DFT results

[PBE0-D3(BJ)//ωB97X-D3(BJ)] gas-phase dissociative electron attachment e⁻ + PH2(OiPr) → PH2⁻ + OiPr (remark: not checked against measurements): thermodynamic threshold (T = 0 K) = 2.08 eV
[PBE0-D3(BJ)//ωB97X-D3(BJ)] SiH₃CHCH₂SiH₃⁺ formation from gas-phase (CH₂SiH₃)₂ (e⁻ + (CH₂SiH₃)₂ → SiH₃CHCH₂SiH₃⁺ + H + 2e⁻), parent molecule: 1,4-disilabutane (remark: not checked against measurements): thermodynamic threshold (T = 0 K) = 10.91 eV
[PBE0-D3(BJ)//ωB97X-D3(BJ)] Ti(OH)⁺ formation from gas-phase TiO(OH) (e⁻ + TiO(OH) → Ti(OH)⁺ + O + 2e⁻) (remark: not checked against measurements; an electronic state is unsure): thermodynamic threshold (T = 0 K) = 13.11 eV
[PBE0-D3(BJ)//ωB97X-D3(BJ)] F⁺ fragment ion production via e⁻ + SnFI → SnI + F⁺ + 2e⁻ in the gas phase (remark: not checked against measurements): thermodynamic threshold (T = 0 K) = 22.26 eV
[ωB97M-V//ωB97X-D3(BJ)] ion-pair production in the gas phase (e + W(CO)₄(PH₃) → CO⁺ + W(CO)₃(PH₃)⁻ + e) (remark: not checked against measurements): thermodynamic threshold (T = 0 K) = 14.65 eV
[r2SCAN-D4//ωB97X-D3(BJ)] the gas-phase dissociative ionization e⁻ + TaCl4(OPh) → TaCl4 + OPh⁺ + 2 e⁻ (remark: not checked against measurements): thermodynamic threshold (T = 0 K) = 12.04 eV
[ωB97M-V//ωB97X-D3(BJ)] H⁻ + GeH₂(SiH₃)⁺ ion-pair channel of gas-phase GeH₃(SiH₃) under electron impact (remark: not checked against measurements): thermodynamic threshold (T = 0 K) = 10.09 eV
[PBE0-D3(BJ)//ωB97X-D3(BJ)] gas-phase dissociative ionization e⁻ + YCl3(OMe2) → YCl2(OMe2) + Cl⁺ + 2 e⁻ (remark: not checked against measurements): thermodynamic threshold (T = 0 K) = 18.53 eV
[CCSD(T)//ωB97X-D3(BJ)] dissociative electron attachment to gas-phase NbO(NH₂) yielding Nb(NH₂)⁻ + O (remark: not checked against measurements; some of this molecule's thresholds have a large triples correction): thermodynamic threshold (T = 0 K) = 6.73 eV
[CCSD(T)//ωB97X-D3(BJ)] gas-phase dissociative ionization e⁻ + C3H8 → nPr⁺ (rearranged) + H + 2 e⁻, parent molecule: propane: thermodynamic threshold (T = 0 K) = 11.57 eV
[ωB97M-V//ωB97X-D3(BJ)] the gas-phase dissociative electron attachment e⁻ + InMe(OiPr) → InMe + OiPr⁻ (remark: not checked against measurements): thermodynamic threshold (T = 0 K) = 0.17 eV
[CCSD(T)//ωB97X-D3(BJ)] gas-phase ion-pair formation e⁻ + RuMeCl3 → RuMeCl2⁺ + Cl⁻ + e⁻ (remark: not checked against measurements; some of this molecule's thresholds have a large triples correction; a ground state's spin is unsure): thermodynamic threshold (T = 0 K) = 8.16 eV
[ωB97M-V//ωB97X-D3(BJ)] the gas-phase ion-pair formation e⁻ + FeOCl → FeO⁺ + Cl⁻ + e⁻ (remark: not checked against measurements; a ground state's spin is unsure): thermodynamic threshold (T = 0 K) = 9.02 eV
[PBE0-D3(BJ)//ωB97X-D3(BJ)] gas-phase dipolar dissociation e⁻ + Sn(SH) → Sn⁺ + SH⁻ + e⁻ (remark: not checked against measurements): thermodynamic threshold (T = 0 K) = 7.98 eV
[CCSD(T)//ωB97X-D3(BJ)] MoCl₃Br⁺ formation from gas-phase MoCl₃Br₂ (e⁻ + MoCl₃Br₂ → MoCl₃Br⁺ + Br + 2e⁻) (remark: not checked against measurements; some of this molecule's thresholds have a large triples correction): thermodynamic threshold (T = 0 K) = 9.94 eV
[r2SCAN-D4//ωB97X-D3(BJ)] gas-phase dissociative ionization e⁻ + AsCl2(OEt) → AsCl(OEt) + Cl⁺ + 2 e⁻ (remark: not checked against measurements): thermodynamic threshold (T = 0 K) = 16.44 eV